Compound; Case; Functional; Remark; Bond length O-Ta [Å]; Bond length O-Ta (to the adsorbate) [Å]
amorphous Ta2O5 with 4.7 OH groups/nm²; "surface O atom (bonded to Ta, and to Ta of the adsorbate; 2.1 Å below the adsorbate-free surface's top heavy atom) beside the adsorbed product of the step O-H* + O-Ta(NtBu)(NEt2)2* → (O)2Ta(NtBu)(NEt2)* + HNEt2 (earlier: Ta(NtBu)(NEt2)3 binds at O-H and loses NEt2 as HNEt2), at a coverage of 0.79/nm²"; r2SCAN+rVV10; "one small patch, and a learned potential made the glass; the surface is metastable, as it has a lower form; the product may have lower forms"; 1.93; 1.93